First-principles data

crystal & symmetry & case & method & remark & result \\
\hline
IrSr3O6 & P2_1/c, #14 & neutral O monovacancy (V(O)) (site 3 of 3), supercell of 40 atoms & r2SCAN+D3(BJ)-ATM & not the ground state & M_tot per cell 10 μB; largest atomic spin magnetic moment 1.338 μB \\
PH4Br & P4/nmm & neutral H interstitial, 48-atom cell & vdW-DF-cx & - & M_tot per cell 0.999 μB \\
Al2InSc3N6 & Pmmm, #47 & Hg-for-Al substitution (Hg(Al)), 1 out of 8 & mBEEF & doubtful & M_tot per cell 0.950 μB \\
Cd2Mg2SeTe3 & C2, #5 & As-for-Te substitution (As(Te)) (site 2 of 3), 1 out of 12 & r2SCAN+D3(BJ)-ATM & - & M_tot per cell 1 μB; largest atomic spin magnetic moment 0.365 μB \\
SrBaSi & F-43m, #216 & neutral Sr monovacancy (V(Sr)), supercell of 24 atoms & PBEsol & doubtful: the moment doesn't fit the electron count, so bands are partly filled on this k-mesh & M_tot per cell 0.666 μB; largest atomic spin magnetic moment 0.078 μB \\
WLiFrO4 & I-4, #82 & neutral Fr monovacancy (V(Fr)), supercell of 28 atoms & r2SCAN & - & M_tot per cell 1 μB; largest atomic spin magnetic moment 0.081 μB \\
InZnNO & Pmc2_1, #26 & Cd-for-In substitution (Cd(In)), 1 out of 8 & LDA & doubtful & M_tot per cell 0.000 μB; largest atomic spin magnetic moment 0.000 μB \\
IrMgRbCl6 & P312, #149 & neutral interstitial F (F(i)), supercell of 27 atoms & PBEsol & - & M_tot per cell 1 μB; largest atomic spin magnetic moment 0.216 μB \\
Sn5Ge4Si3 & P3m1, #156 & Mn-for-Si substitution (Mn(Si)) (next to 3 Ge and 1 Sn), 1 out of 9 & HSE06 & doubtful & M_tot per cell 4.994 μB \\
cesium silver iron chloride (Cs2AgFeCl6) & Fm-3m, #225 & neutral Cl monovacancy (V(Cl)), supercell of 40 atoms & HSE06 & not the ground state & M_tot per cell 19 μB \\
BiGdO4 & C2/c, #15 & Sb-for-Bi substitution (Sb(Bi)), 1 out of 4 & r2SCAN & - & M_tot per cell 28 μB; largest atomic spin magnetic moment 6.927 μB \\
Cu2As2ClF9 & P1 & close pair & r2SCAN+rVV10 & not the ground state & M_tot per cell 4 μB; largest atomic spin magnetic moment 0.792 μB; energy change ΔE on forming the pair from isolated defects 0.012 eV \\
Ga2InN2As & P3m1, #156 & neutral Ga monovacancy (V(Ga)) (next to 4 As), supercell of 48 atoms & r2SCAN+D4 & doubtful & M_tot per cell 0.333 μB; largest atomic spin magnetic moment 0.052 μB \\
InLaF6 & Fm-3m, #225 & neutral La self-interstitial (La(i)), supercell of 32 atoms & r2SCAN & - & M_tot per cell 2.926 μB; largest atomic spin magnetic moment 0.168 μB \\
C40 CrSi2 & P6222 & Y substituting for Cr, 11.1% Y & r2SCAN & - & M_tot per cell 1.034 μB; largest atomic spin magnetic moment 0.262 μB \\
nickel orthosilicate (Ni2SiO4) & Fd-3m, #227 & F-for-O substitution (F(O)), 1 out of 16 & HLE17 & - & M_tot per cell 15 μB; largest atomic spin magnetic moment 1.617 μB \\
Rh2IrTi3 & P4/mmm, #123 & Mn-for-Ti substitution (Mn(Ti)) (next to 4 Ir, 4 Rh and 4 Ti), 1 out of 12 & r2SCAN & doubtful & M_tot per cell 2.486 μB \\
wolframite-type nickel molybdate & P2/c, #13 & Li-for-Ni substitution (Li(Ni)), Li doping level: 25% & TASK & not the ground state & M_tot per cell 7.012 μB; largest atomic spin magnetic moment 1.781 μB \\
fergusonite lutetium niobate & - & Mn-for-Nb substitution (Mn(Nb)), Mn doping level: 25% & r2SCAN+rVV10 & - & M_tot per cell 2 μB; largest atomic spin magnetic moment 1.619 μB \\
argutite (germanium dioxide) & - & Mo-for-Ge substitution (Mo(Ge)), 1 out of 16 & SCAN+rVV10 & - & M_tot per cell 2 μB \\
SnZn2Se4 & P-42m, #111 & neutral Zn monovacancy (V(Zn)), supercell of 28 atoms & PBEsol+SOC & - & M_tot per cell 1.982 μB; largest atomic spin magnetic moment 0.267 μB; magnitude of the largest atomic orbital magnetic moment 0.013 μB \\
AgNCO & P2_1/m, #11 & P-for-O substitution (P(O)), 1 out of 8 & rVV10 & doubtful: it relaxed to a cell whose proportions differ from the given one's by over 8% & M_tot per cell 1 μB; largest atomic spin magnetic moment 0.112 μB \\
H2CuSeO5 & P-1, #2 & neutral H monovacancy (V(H)) (site 2 of 2), supercell of 36 atoms & TASK & - & M_tot per cell 3 μB; largest atomic spin magnetic moment 0.784 μB \\
K4H3F & Pm-3m, #221 & neutral K monovacancy (V(K)) (next to 2 F and 4 H), supercell of 32 atoms & PBEsol & - & M_tot per cell 1 μB; largest atomic spin magnetic moment 0.036 μB \\
KCsCl2F2 & I4mm, #107 & neutral Cs monovacancy (V(Cs)), supercell of 30 atoms & r2SCAN+D4 & - & M_tot per cell 1 μB; largest atomic spin magnetic moment 0.118 μB \\
AlGa3P3Sb & R3m, #160 & neutral Sb monovacancy (V(Sb)), supercell of 32 atoms & vdW-DF2 & doubtful: the moment doesn't fit the electron count, so bands are partly filled on this k-mesh & M_tot per cell 0.788 μB; largest atomic spin magnetic moment 0.086 μB \\
Mg8C8GeN15 & C2/m, #12 & two widely spaced dopants & PBEsol & - & M_tot per cell 2 μB; largest atomic spin magnetic moment 0.086 μB; energy change ΔE on forming the pair from isolated defects 0.015 eV \\
ZrPbSc2O6 & Pmn2_1, #31 & F-for-O substitution (F(O)) (site 1 of 4), 1 out of 24 & r2SCAN+rVV10 & - & M_tot per cell 1 μB; largest atomic spin magnetic moment 0.198 μB \\
TlCsBr2 & R-3m, #166 & neutral Cs monovacancy (V(Cs)), supercell of 28 atoms & r2SCAN & - & M_tot per cell 1 μB; largest atomic spin magnetic moment 0.079 μB \\
Ga5InAsSb5 & P3m1, #156 & neutral Sb monovacancy (V(Sb)) (site 5 of 5), supercell of 36 atoms & PBEsol & doubtful: the moment doesn't fit the electron count, so bands are partly filled on this k-mesh & M_tot per cell 0.554 μB; largest atomic spin magnetic moment 0.054 μB \\
famatinite-type Ga3InP4 & - & neutral In monovacancy (V(In)), supercell of 32 atoms & PBEsol & doubtful & M_tot per cell 0.162 μB; largest atomic spin magnetic moment 0.014 μB \\
UPO4Cl & Cmcm, #63 & S-for-Cl substitution (S(Cl)), 1 out of 4 & r2SCAN & - & M_tot per cell 7 μB; largest atomic spin magnetic moment 1.963 μB \\